First-principles data

| crystal | space group | system | measured | functional | remark | result |
|---|---|---|---|---|---|---|
| Ga2Al3O8 | C2/m | (110) surface, 14.5 Å film | - | MACE-MPA-0 (machine-learned potential) | - | surface energy per unit area 1.35 J m-2 |
| In4Al4N2AsP5 | Imm2 | - | - | mBEEF | doubtful: it includes the strain energy of another functional's geometry | mixing energy relative to In2Al2NAs3 and In2Al2NP3 in the Amm2 structure 4.377 meV atom⁻¹ |
| FrZnAs | P-6m2 | (11-20) surface, 10.6 Å film | - | HSE06 | - | ionization potential (IP) 3.46 eV |
| Sr2Pb | Pnma | (110) surface, 9.1 Å film | - | PBEsol | - | surface energy per unit area 0.60 J m-2 |
| Sc6Bi2SbSe3 | C2/m | - | - | WC | - | DOS within ~0.4 eV of E_F 0.519 states/eV per atom |
| Ca2Mg3Ir | P6_3/mmc | - | - | PET-OMat-S (machine-learned potential) | - | average volume per atom 23.5 Å^3/atom |
| InClBr2 | P1 | Se substituting for Cl (site 2 of 2), 1 in 8 | - | MACE-MPA-0+D3(BJ) (machine-learned potential) | - | substitutional energy 2.12 eV |
| ZrFeCo4 | F-43m | neutral Fe on the Co site (FeCo), 24-atom cell, from the pure elements | - | r2SCAN | - | E_form 0.03 eV |
| GaF3 | - | (10-10) slab, about 7 Å thick, with Cl for the outermost F | - | HSE06 | - | ionization potential (IP) 9.83 eV |
| Mg5Pd4Ni | P4/mmm | Pt-on-Pd substitution (PtPd) (next to 8 Mg, 1 Ni and 5 Pd), 1 in 16 | - | LDA | doubtful: it includes the strain energy of another functional's geometry | substitutional energy -0.31 eV |
| Sr4Fe4O11 | Cmmm | N-on-O substitution (NO) (site 1 of 3), 1 in 22 | - | HSE06 | not the ground state | DOS within ~0.4 eV of E_F 0.002 states/eV per atom; net spin magnetisation per cell 35 μ_B; largest atomic spin magnetic moment 4.089 μ_B |
| Mg4La3 | I4/mmm | - | - | PBEsol | - | DOS within ~0.4 eV of E_F 0.990 states/eV per atom |
| AgCuAsO4 | I-4 | - | - | N12-SX | - | largest atomic spin magnetic moment 0.759 μ_B |
| InGaWO6 | P-42_1m | (100) surface, 9.4 Å film | - | mBEEF | - | ionization potential (IP) 7.91 eV |
| FeSi2 | Cmce | Pb-on-Si substitution (PbSi) (site 1 of 2), 1 in 16 | undoped FeSi2 (β, orthorhombic, Cmce): band gap = 0.87 eV (298 K, direct) | HSE06 | - | computed width of the largest electronic gap close to E_F 1.198 eV; computed energy gap between occupied and unoccupied states 1.198 eV |
| Y3CuZn2 | P4/mmm | - | - | SG4 | - | DOS within ~0.2 eV of E_F 0.955 states/eV per atom |
| AgIn8 | I4/mmm | (100) surface, 9.8 Å film | - | r2SCAN | - | surface energy per unit area 0.36 J m-2 |
| HgAs2 | P-3m1 | (10-11) surface, 13.9 Å film | - | LDA | - | work function 4.79 eV |
| ordered Ge0.4375Si0.5625 | Cm | As-on-Si substitution (AsSi) (site 9 of 9), 1 in 27 | - | r2SCAN | doubtful: the k-mesh, or the interpolation on it, may be too coarse | computed width of the largest electronic gap close to E_F 0.582 eV |
| HfIr2In | I4/mmm | (100) surface, 6.4 Å film | - | PBEsol | - | work function 4.36 eV |
| Cu2ZnAl2 | Pmmn | - | - | OFR2 | - | DOS within ~0.4 eV of E_F 0.262 states/eV per atom |
| La5Ga2Sn | I4/mcm | neutral Ga-on-Sn antisite, 32-atom cell, from the pure elements | - | WC | doubtful: it includes the strain energy of another functional's geometry | E_form 0.99 eV |
| Ti2ZnO | Cmcm | - | - | PBEsol+DMFT | - | largest long-lived d-shell local moment in the paramagnetic state 0.269 μ_B; maximum instantaneous local moment of a d shell 1.688 μ_B; quasiparticle mass renormalisation 1.301 |
| ordered LiBr0.5I0.5 | I-42d | (110) surface, 8.6 Å film | - | r²SCAN+D4 | doubtful: it includes the strain energy of another functional's geometry | surface energy per unit area 0.21 J m-2 |
| Cu2Te | Cmcm | - | Cu2Te (phase not stated): optical gap = 1.04 eV (approximate value, optical) | LDA | - | computed bandgap 0.00 eV |
| Nb2Se3 | P3m1 | sheet, 3 layers | - | r²SCAN+D3(BJ) | doubtful | work function 5.30 eV |
| HfO2 | Pca2_1 | H-on-O substitution (HO) (4-fold site), 12.5% H | - | r2SCAN | - | net spin magnetisation per cell 1 μ_B; largest atomic spin magnetic moment 0.092 μ_B |
| Ba2Ti5O9 | P4/mmm | Sr-on-Ba substitution (SrBa), 1 in 4 | - | WC | - | DOS within ~0.4 eV of E_F 0.339 states/eV per atom |
| HfTi5In6 | Immm | - | - | SevenNet-l3i5 (machine-learned potential) | - | Hill shear modulus 25.07 GPa; polycrystalline Young's modulus (Hill) 69.33 GPa; Poisson's ratio from the Hill-averaged bulk and shear moduli 0.383; polycrystalline longitudinal sound velocity 4.118 km s⁻¹; v_t (polycrystal) 1.796 km s⁻¹; Debye temperature (elastic) 223.6 K |
| chalcopyrite CuAlS2 | I-42d | Mo substituting for Al, 1 in 8 | - | PBEsol | - | substitutional energy 3.30 eV |
| Ca6PdSb2 | P-62m | - | - | MACE-MPA-0 (machine-learned potential) | - | enthalpy of formation -0.76 eV atom⁻¹ |
| Ba2Sr3Ca4 | C2/m | neutral Ba self-interstitial (Ba_i), 36-atom cell | - | r2SCAN | - | greatest distance moved by any host atom 3.714 angstrom |